In5P4As [I-4m2] by MACE-MPA-0+D3(BJ) (machine-learned potential) -> lowest optical phonon at the zone centre (negative if imaginary) 49.14 cm⁻¹
Cr7W6 [R-3m] by DFT-PBE -> lowest optical phonon at the zone centre (negative if imaginary) 76.06 cm⁻¹
Zn3SeTe2 [P3m1] by DFT-PBEsol -> lowest optical phonon at the zone centre (negative if imaginary) 36.67 cm⁻¹
Sb4S3Te3 [Cm] by PET-OMat-S+D3(BJ) (machine-learned potential) -> lowest optical phonon at the zone centre (negative if imaginary) 39.73 cm⁻¹
Sc4AlN5 [Immm] by DFT-PBEsol -> lowest optical phonon at the zone centre (negative if imaginary) 90.72 cm⁻¹
SnPdAg2 [Pmmn] by PET-OMAD-S (machine-learned potential) -> lowest optical phonon at the zone centre (negative if imaginary) 54.72 cm⁻¹
Nb2AsP [Imm2] by PET-OMat-S (machine-learned potential) -> lowest optical phonon at the zone centre (negative if imaginary) 154.1 cm⁻¹
NbYO4 [P21] by DFT-PBEsol -> lowest optical phonon at the zone centre (negative if imaginary) 113.8 cm⁻¹
Zn3BeS3Se [R3m] by DFT-PBEsol -> lowest optical phonon at the zone centre (negative if imaginary) 49.98 cm⁻¹
AlGaTe2 [P3m1] by PBE+D3(BJ) -> lowest optical phonon at the zone centre (negative if imaginary) 13.25 cm⁻¹
ZrVNi4 [C2/m] by PET-OMat-S (machine-learned potential) -> lowest optical phonon at the zone centre (negative if imaginary) 125.1 cm⁻¹
NiRuGeSi [Pmn21] by DFT-PBEsol -> lowest optical phonon at the zone centre (negative if imaginary) 102.0 cm⁻¹
PtHfS2Se2 [Pm] by optB88-vdW -> lowest optical phonon at the zone centre (negative if imaginary) 66.69 cm⁻¹
InMo3Te3 [P63/m] by PET-OMAD-S (machine-learned potential) -> lowest optical phonon at the zone centre (negative if imaginary) 36.20 cm⁻¹
HfCs2S3 [P21/m] by PET-MAD-S 1.6 (machine-learned potential) -> lowest optical phonon at the zone centre (negative if imaginary) 37.04 cm⁻¹
Ti3HfN4Cl4 [Cmm2] by PET-OMAD-S+D3(BJ) (machine-learned potential) -> lowest optical phonon at the zone centre (negative if imaginary) 70.00 cm⁻¹
BiInAg2Li4 [R3m] by MACE-MPA-0 (machine-learned potential) -> lowest optical phonon at the zone centre (negative if imaginary) 36.99 cm⁻¹
TiSiC2 [R3m] by PET-MAD-S 1.6+D3(BJ) (machine-learned potential) -> lowest optical phonon at the zone centre (negative if imaginary) 197.6 cm⁻¹
AlInSc3N5 [Imm2] by PET-OMat-S (machine-learned potential) -> lowest optical phonon at the zone centre (negative if imaginary) -119.4 cm⁻¹
PdPtSi2 [P21/m] by PET-OMat-S (machine-learned potential) -> lowest optical phonon at the zone centre (negative if imaginary) 45.11 cm⁻¹
Hg4MgS5 [R3m] by DFT-PBE -> lowest optical phonon at the zone centre (negative if imaginary) 20.06 cm⁻¹
SnGe2N4 [P21/m] by DFT-PBE -> lowest optical phonon at the zone centre (negative if imaginary) 75.99 cm⁻¹
Cd5SSe4 [R3m] by DFT-PBE -> lowest optical phonon at the zone centre (negative if imaginary) 24.63 cm⁻¹
BiSbSeTe2 [Cm] by PET-MAD-S 1.6 (machine-learned potential) -> lowest optical phonon at the zone centre (negative if imaginary) 35.69 cm⁻¹